DFT results

Sn2PbSi5 (space group P-42m); vdW-DF3-opt1; volume per atom: 25.8 A^3/atom
B5N2As3 (space group R3m); DFT (PBEsol); volume per atom: 10.5 A^3/atom
SiGe4C (space group P3m1, no. 156), under an applied pressure of 6 GPa; PET-OMat-S (machine-learned potential); volume per atom: 18.0 A^3/atom
Na2TeI6 (space group P-31m, no. 162); vdW-DF3-opt1; volume per atom: 38.3 A^3/atom
Ga3AlSeTe2S3 (space group Cm); DFT (r2SCAN); volume per atom: 26.1 A^3/atom
Ba2Ta2O7 (space group Imma); PET-MAD-S 1.6 (machine-learned potential); volume per atom: 14.8 A^3/atom
In2SnTe (space group I-42d); DFT (r2SCAN); volume per atom: 36.6 A^3/atom
MnCoRhSn (space group Pmmm, no. 47); hybrid DFT (HSE06) (remark: doubtful: it relaxed to a cell whose proportions differ from the given one's by over 8%); volume per atom: 15.2 A^3/atom